MgTiIn2 (P4/mmm) by DFT-r2SCAN → magnetization M 0.00 μB/atom